Computed values

formula & system & method & remark & initial-state O 1s core-level binding energy shift relative to the O average in the defect-free film [eV] & initial-state contribution to the O 1s binding energy shift, referenced to the same atom with no defect present [eV] \\
\hline
amorphous InGaZnO$_4$ & O atom (bonded to 2 In, 1 Ga and 1 Zn; 3.01 Å from the defect) at an O vacancy holding two H (charge 0; as two H on metals; the missing O was bonded to 2 In, 1 Ga and 1 Zn; nearest metals Ga at 2.1 Å, In at 2.2 Å, Zn at 2.3 Å, In at 2.5 Å and Zn at 3.2 Å) & r²SCAN & not checked against measurements; a learned potential made the glass; with the core hole its sign may differ & 0.64 & 0.05 \\